| formula | symmetry | case | method | remark | result | observed |
|---|---|---|---|---|---|---|
| δ3-molybdenum mononitride | - | - | LDA (VWN) | - | density of states within about 0.4 eV of the Fermi level 0.395 states/eV per atom | - |
| AuAlB4 | P6/mmm | P = 9 GPa | r2SCAN | - | lattice constant a 2.998 Å; lattice constant c 7.016 Å; density 8.127 g/cm³; mean distance to the nearest neighbour 1.977 Å; shortest distance from Al to its first shell of neighbours 2.287 Å; longest distance from Al to its first shell of neighbours 2.287 Å | - |
| Au2La3 | R-3c | - | HSE06 | - | density of states within about 0.2 eV of the Fermi level 0.981 states/eV per atom; energy relative to the I4/mmm structure 52.26 meV/atom | - |
| Cu5Ti | F-43m | - | PBEsol | - | volume 12 Å³/atom | - |
| AlGaCaSe2TeS | P1 | - | r2SCAN | - | hole mass (harmonic mean over directions) 1.283 m_e | - |
| Ni7Mo6 | R-3m | uniaxial ε_[1-100] = +3%, ε_⊥ = 0 | PBEsol | - | density of states within about 0.4 eV of the Fermi level 1.229 states/eV per atom; energy relative to the unstrained cell 12.70 meV/atom; uniaxial stress, positive in tension 10.88 GPa | - |
| AlAg3La2 | Fmmm | - | PET-OMat-S (machine-learned potential) | - | formation energy -0.3 eV/atom | - |
| C2Cl16Si6 | P-1 | P = 1.5 GPa | rVV10 | - | volume 22 Å³/atom | - |
| Al2Pd | Fm-3m | P = 4 GPa | r2SCAN | - | lattice constant a 5.842 Å; density 5.344 g/cm³; mean distance to the nearest neighbour 2.529 Å; shortest distance from Al to its first shell of neighbours 2.529 Å; longest distance from Al to its first shell of neighbours 2.529 Å; change in volume -3.059 % | - |
| CdCs2F4 | I4/mmm | - | MACE-MPA-0 (machine-learned potential) | - | volume 22 Å³/atom | - |
| Mg5OSe4 | Immm | - | TASK | - | electron effective mass 0.29 m_e | - |
| RhFeSrAs2 | F222 | I-4m2 site ordering | HSE06 | - | calculated band gap 0.0 eV | - |
| Cu5NiPt4 | P4/mmm | (001)-plane biaxial strain: +1% | PBEsol | - | volume 13 Å³/atom | - |
| GeSi3C3Sn | P3m1 | -1% uniaxial deformation along [0001] | r2SCAN+rVV10 | - | density of states within about 0.4 eV of the Fermi level 0.108 states/eV per atom | - |
| HfNbInC | P-3m1 | - | r2SCAN+SOC | - | volume 17 Å³/atom | - |
| Al3CuRu4 | R-3m | - | SevenNet-l3i5 (machine-learned potential) | - | volume 13 Å³/atom | - |
| CuCaO2 | P21/m | - | PBEsol+DMFT | - | largest lasting moment of a d shell in the paramagnet 0.846 μB; largest instantaneous moment of a d shell 0.937 μB | - |
| HfZr2NbO8 | I4/mmm | - | r2SCAN | - | volume 11 Å³/atom | - |
| C8H4N2Se2 | P21/c | - | evGW0@PBEsol | - | calculated band gap 5.0 eV | - |
| CoNaRb2H6 | P-3m1 | - | BEEF-vdW | - | shear modulus (Hill average) 8.46 GPa; Young's modulus (Hill average) 21.03 GPa; elastic constant C11 29.94 GPa; elastic constant C12 8.98 GPa; elastic constant C13 -0.72 GPa | - |
| silver thiogallate | P3m1 | - | PBEsol | - | shear modulus (Hill average) 25.52 GPa; Young's modulus (Hill average) 69.61 GPa; elastic constant C11 116.8 GPa; elastic constant C12 60.84 GPa; elastic constant C13 58.39 GPa | AgGaS2 (I-42d): shear modulus = 19 GPa, Young's modulus = 52 GPa |
| double perovskite strontium aluminum tantalate | Fm-3m | -2% uniaxial deformation along [110] | HSE06+BSE | - | binding energy of the lowest direct exciton 0.621 eV; reflectance at 589 nm 13.85 %; refractive index at 589 nm 2.186 | - |
| scandium trifluoride | Pm-3m | -1% uniaxial deformation along [110] | PBEsol | - | lowest optical phonon at the zone centre (negative if imaginary) 119.2 cm⁻¹; mean electronic relative permittivity 2.255; long-wavelength refractive index (mean over directions) 1.502 | unstrained ScF3 (Pm-3m): refractive index = 1.401 (at 589 nm, only one index listed) |
| MoCrC2 | P-6m2 | - | HSEsol | without LO-TO splitting | highest zone-center phonon 758 cm-1 | - |